When Zn on the Li site (6-fold site) in rhombohedral CoMgLi2F6 [No. 146] (1-in-8 replacement) is calculated with r2SCAN+rVV10, the total spin magnetic moment of the cell is 11 μ_B and the maximum local spin moment is 2.595 μ_B.
We ran HISS on a monoclinic AgRb2Cl7(010) slab [No. 12] (thickness t = 10.3 Å) and found that its ionization potential is 8.28 eV.
We ran GGA-PBEsol on trigonal ThNa2As2 [No. 164] and found that its Hill shear modulus is 27.80 GPa, its E_VRH is 69.10 GPa, its c11 is 95.94 GPa, its c12 is 29.07 GPa and its c13 is 27.54 GPa.
We ran MACE-MPA-0 (machine-learned potential) on tetragonal FeRb2H4 [No. 139] and found that its volume per atom is 20.9 Å^3/atom.